At the r²SCAN level, DyPaN2Se [I4mm] (remark: 4f levels left out) shows a SOC-corrected formation energy of -2.070 eV/atom.
At the r2SCAN+rVV10 level, Na2SrHgSb2 [Pmc2_1] shows an electric field gradient Vzz at Hg of 12.8 ×10²¹ V/m² and a (Vxx − Vyy)/Vzz at the Hg site of 0.99.
According to r2SCAN+rVV10 with HSE06 band edges, a PtSSe/PtTeS van der Waals heterostructure (remark: this method failed a lab check: barrier for holes) has a VBO (PtTeS relative to PtSSe) of -0.234 eV.
At the r2SCAN+rVV10 with HSE06 band edges level, ZrSe3(001) grown on orthorhombic BiVO4(010) (remark: this method missed its lab check) shows a CBO (ZrSe3 relative to BiVO4) of -0.25 eV.
According to HSE06+SOC, hole-type charge carriers in Sb4O5Br2 [P2_1/c] has a peak thermoelectric power factor per relaxation time at 300 K for a thermopower magnitude of 100 μV/K or more of 11 ×10¹⁰ W/(m K² s).
At the r2SCAN+SOC level, NbFe2Ni8 [C2/m] shows a MCA constant of 0.23 MJ/m³, a MAE of 0.022 meV per magnetic atom, a μ₀H_K of 0.64 T, a magnetic hardness parameter of 0.60 and a theoretical maximum energy product of 160 kJ/m³.
According to r²SCAN, the 193Ir Mössbauer spectrum of Ni5Ir2Zn [Fmm2] has a quadrupolar splitting for Ir of -0.66 mm/s, an electric field gradient Vzz at Ir of -4.22 ×10²¹ V/m² and a (Vxx − Vyy)/Vzz at the Ir site of 0.32.
According to r²SCAN, HfNbIr2 [P4/mmm] has an electric field gradient Vzz at Hf of -6.38 ×10²¹ V/m², a magnitude of CQ(Hf) of 520 MHz and a highest nuclear quadrupole resonance frequency of hafnium of 111 MHz.
At the r2SCAN+SOC level, Cr3FeNi12 [P4/mmm] shows a MCA constant of 0.17 MJ/m³, a MAE of 0.020 meV per magnetic atom, a μ₀H_K of 0.42 T and a magnetic hardness parameter of 0.46.
According to r2SCAN+SOC, holes in LaAgSnTe3 [P21/m] (remark: The undoped crystal's own electrons and holes change the coefficient by 10 μV/K or more up to 10¹⁸ per cm³ at 900 K, and the second set's often at heavier doping and lower temperature too. Those values hang on the gap, and on giving electrons and holes the same relaxation time. r2SCAN usually makes a gap too narrow. HSE06 gives these bands a gap of 1.11 eV) has a S (300 K, doping 1e+21 cm⁻³) of 23 μV/K.
At the r²SCAN level, Sc6FeGe2 [P-62m] shows a mean spins by Hirshfeld partitioning (Fe) of 2.24 μB.
According to r²SCAN, Pd2Au2Zn5 [P-1] has a magnitude of CQ(Au) of 85.1 MHz and a highest nuclear quadrupole resonance frequency of gold of 43.8 MHz.